Compound & Space group & System & Functional & Remark & Result \\
\hline
monoclinic Ca(OH)$_{2}$ (hydrated lime) & C2/c, #15 & holes in the valence band & r2SCAN+SOC & - & 600 K Seebeck coefficient when doped to 1e+18 carriers per cubic centimeter 790 μV K⁻¹; 600 K Seebeck coefficient when doped to 1e+19 carriers per cubic centimeter 592 μV K⁻¹; 600 K Seebeck coefficient when doped to 1e+20 carriers per cubic centimeter 395 μV K⁻¹; 600 K Seebeck coefficient when doped to 1e+21 carriers per cubic centimeter 210 μV K⁻¹ \\
GeTe & Pnma & electrons & r2SCAN+SOC & The undoped crystal's own electrons and holes change the coefficient by 10 μV/K or more up to 10¹⁹ per cm³ at 600 K and up to 10¹⁹ at 900 K, and the second set's often at heavier doping and lower temperature too. Those values hang on the gap, and on giving electrons and holes the same relaxation time. r2SCAN usually makes a gap too narrow. HSE06 gives these bands a gap of 0.48 eV & 600 K Seebeck coefficient when doped to 1e+18 carriers per cubic centimeter -113 μV K⁻¹; 600 K Seebeck coefficient when doped to 1e+19 carriers per cubic centimeter -287 μV K⁻¹; 600 K Seebeck coefficient when doped to 1e+20 carriers per cubic centimeter -148 μV K⁻¹; 600 K Seebeck coefficient when doped to 1e+21 carriers per cubic centimeter -58 μV K⁻¹ \\
orthorhombic Y(NH$_{3}$)(BH$_{4}$)$_{3}$ (yttrium borohydride monoammoniate) & Cmc2$_{1}$, #36 & free carriers (electrons) & r2SCAN+SOC & - & 600 K Seebeck coefficient when doped to 1e+18 carriers per cubic centimeter -638 μV K⁻¹; 600 K Seebeck coefficient when doped to 1e+19 carriers per cubic centimeter -440 μV K⁻¹; 600 K Seebeck coefficient when doped to 1e+20 carriers per cubic centimeter -244 μV K⁻¹; 600 K Seebeck coefficient when doped to 1e+21 carriers per cubic centimeter -65 μV K⁻¹ \\
monoclinic CaGa$_{4}$O$_{7}$ & C2/c, #15 & free carriers (electrons) & r2SCAN+SOC & - & 600 K Seebeck coefficient when doped to 1e+18 carriers per cubic centimeter -457 μV K⁻¹; 600 K Seebeck coefficient when doped to 1e+19 carriers per cubic centimeter -263 μV K⁻¹; 600 K Seebeck coefficient when doped to 1e+20 carriers per cubic centimeter -99 μV K⁻¹ \\